Simulation summary

Tl<sub>4</sub>Ce<sub>3</sub>YS<sub>8</sub> (thallium cerium yttrium sulfide) [R-3m] was studied in r2SCAN+rVV10, where its average Bader charge of Tl equals 0.60 e, its average Bader charge of Ce equals 1.86 e, its average Bader charge of Y equals 2.02 e and its average Bader charge of S equals -1.25 e.
Within r2SCAN shifted to the HSE06 gap + SOC, IrTe<sub>6</sub>Br<sub>3</sub> [R-3c] is found to have a computed energy difference ΔE (absorption onset minus band gap) of 0.26 eV, a direct absorption onset at α = 10 μm⁻¹ of 2.00 eV, a direct optical absorption coefficient α at λ = 589 nm of 17 per μm and a η<sub>max</sub> of an ideal 0.5 μm thick solar cell (direct transitions only) of 23.8 %.